Ti on Mg's site next to a vacancy of Mg in MgO in Fm-3m (charge +1, spin 1/2, about Cs symmetry, nucleus: O with 5 Mg at 2.12 to 2.23 Å, with the most spin) was studied in r2SCAN on HSE06 geometries (remark: HSE06, which gave the structure, may spread the hole too far; in a test radical the isotropic part was over 25% off the all-electron value), where its isotropic ¹⁷O hyperfine coupling a equals -74.6 MHz and its axial ¹⁷O hyperfine coupling b (A∥ = a + 2b) equals -89.2 MHz.